Simulation summary

Al2Ga2InAs5 (space group No. 119) / DFT (PBEsol) / polycrystalline shear wave velocity: 2.802 km/s / Debye temperature (elastic): 322.6 K
ZnBa3O (space group No. 221), lattice fixed to that of Ca3ZnO / DFT (PBEsol) / lowest q = 0 optical phonon frequency ν_opt (minus sign if imaginary): -92.13 1/cm
ZnHg3STe3 (space group No. 160) / evGW0@r2SCAN / calculated E_g (direct): 0.420 eV
Al4Ga3InAs8 (space group No. 160), lattice fixed to that of InGa3Al4P8 / HISS / calculated E_g (direct): 2.262 eV
Sn4Au3InCu4 (space group No. 121) / r2SCAN meta-GGA / volume: 19.5 Å³ per atom
ZnHgBeSe3 (space group No. 44) / PET-OMat-S (machine-learned potential) / bulk modulus B: 56 GPa
TiNb5 (space group Cmmm), at 10 GPa / r2SCAN meta-GGA / calculated E_g: 0.00 eV
In2Sc3Y2N7 (space group No. 160), -3% (0001) biaxial strain / DFT (PBEsol) / lowest q = 0 optical phonon frequency ν_opt (minus sign if imaginary): 64.64 1/cm